First-principles data

Cd3S2Se (P3m1), uniaxial [0001] strain of -1% by PBEsol -> E(ε) − E(0) 0.629 meV per atom, uniaxial stress (tension positive) -0.658 GPa